At the r²SCAN level, orthorhombic NaCuH<sub>2</sub>S<sub>2</sub> [Pccm, No. 49] (-0.5% biaxial strain parallel to (010)) shows a CBM effective mass of 0.42 m₀.

At the GFN1-xTB (tight binding) level, trigonal SnSi<sub>5</sub>C<sub>6</sub> [P3m1, No. 156] shows a CBM effective mass of 0.84 m₀.

At the GFN1-xTB (tight binding) level, AlB3N3P [Imm2] shows a CBM effective mass of 0.86 m₀.

At the GGA-PBEsol level, monoclinic SnGe<sub>3</sub>S<sub>2</sub>Se<sub>2</sub> [Pm, No. 6] (uniaxially strained by -1.2% along [010]) (remark: doubtful) shows a CBM effective mass of 0.21 m₀.

According to r2SCAN+D3(BJ)-ATM, monoclinic Sc<sub>2</sub>GeSiO<sub>7</sub> [Cm, No. 8] has a CBM effective mass of 2.16 m₀.

According to GGA-PBE, rhombohedral Sc<sub>2</sub>InGaS<sub>6</sub> [R3, No. 146] has a CBM effective mass of 0.55 m₀.

According to GGA-PBEsol, trigonal LaYTe<sub>3</sub> [P3m1, No. 156] has a CBM effective mass of 0.37 m₀.

According to GGA-PBEsol, rhombohedral AlInO<sub>3</sub> [R3c, No. 161] has a CBM effective mass of 0.28 m₀.